First-principles data

When inward diffusion of O at the Al-terminated Al3Ta(110) surface (1.4 O atoms/nm², from its most stable site up to 2.15 Å deep to that 2.15 to 5 Å deep) is calculated with rev-vdW-DF2 (remark: not checked against measurements; not the effective barrier, as the route passes a lower minimum that would trap the atom), the transition-state energy relative to the initial state, excluding zero-point energy is 0.61 eV.

When outdiffusion of nitrogen at the NiSi2(111) surface with Si termination (weakest-bound of 3 N adatoms per supercell (5.9 atoms/nm²), from its preferred site 2.58 to 5.16 Å below the surface to its preferred subsurface site in the top 2.58 Å, others still adsorbed) is calculated with RPBE on rescaled rev-vdW-DF2 geometries (remark: not checked against measurements; the layer reconstructs the surface, and other reconstructions may be lower; a whole plane shifted sideways, so it may depend on the slab's size; not the effective barrier, as the route passes a lower minimum that would trap the atom), the transition-state energy relative to the initial state, excluding zero-point energy is 0.39 eV.

We ran rev-vdW-DF2 on nitrogen ingress at the Ni/Si-terminated (010) face of NiSi (axis order b < a < c, weakest-bound atom of the adsorbed N layer, 5.2 nm⁻² or 3 per cell, with the others on the surface, most stable site (depth ≤ 2.15 Å) to most stable site (depth 2.15–4.3 Å)) (remark: not checked against measurements; not the effective barrier, as the route passes a lower minimum that would trap the atom) and found that its transition-state energy relative to the initial state, excluding zero-point energy is 1.35 eV.

When outward diffusion of O at the Si-terminated NbSi2(10-12) surface (the most weakly bound atom of an adsorbed layer of 4.9 O atoms/nm² (5 per cell), with the others left on the surface, from its most stable site up to 2.15 Å deep to that on the surface) is calculated with RPBE on rescaled rev-vdW-DF2 geometries (remark: not checked against measurements; a lower route may have been missed; the saddle leads to a state with another adatom moved; not the effective barrier, as the route passes a lower minimum that would trap the atom), the transition-state energy relative to the initial state, excluding zero-point energy is 0.23 eV.

When oxygen ingress at the Al/Ni-terminated (110) face of NiAl (most weakly bound atom of a 5.7 atoms/nm² O adlayer (4 per cell), the rest remaining adsorbed, from its most stable subsurface site within 2.15 Å of the surface to its most stable site at a depth of 2.15–4.3 Å) is calculated with BEEF-vdW on rescaled rev-vdW-DF2 geometries (remark: not checked against measurements; not the effective barrier, as the route passes a lower minimum that would trap the atom), the transition-state energy relative to the initial state, excluding zero-point energy is 1.14 eV.

We ran r2SCAN+rVV10 on rescaled rev-vdW-DF2 geometries on inward diffusion of O at the Cu(100) surface (the most weakly bound atom of an adsorbed layer of 5.1 O atoms/nm² (3 per cell), with the others left on the surface, from its most stable site up to 2.15 Å deep to that 2.15 to 4.3 Å deep) (remark: not checked against measurements; not the effective barrier, as the route passes a lower minimum that would trap the atom) and found that its transition-state energy relative to the initial state, excluding zero-point energy is 1.05 eV.

We ran BEEF-vdW on rescaled rev-vdW-DF2 geometries on out-diffusion of F at the γ-TiAl(110) surface terminated by Al (indices of the four-atom cell, the most weakly bound atom of an adsorbed layer of 4.4 F atoms/nm² (3 per cell), with the others left on the surface, from its most stable site up to 2.15 Å deep to that on the surface) (remark: not checked against measurements; the saddle leads to a state with another adatom moved; not the effective barrier, as the route passes a lower minimum that would trap the atom) and found that its transition-state energy relative to the initial state, excluding zero-point energy is 0.01 eV.